Simulation summary

Compound; Space group; Case; Functional; Result
Hf2Co3Ge(10-10); P63/mmc; 4.3 Å thick layer; r2SCAN; computed band gap 0.0 eV
Y4CuSn8; Pmm2; La_Y center (site 2 of 4), sublattice concentration 1/8; HSE12s; density of states within about 0.4 eV of the Fermi level 0.310 states/eV per atom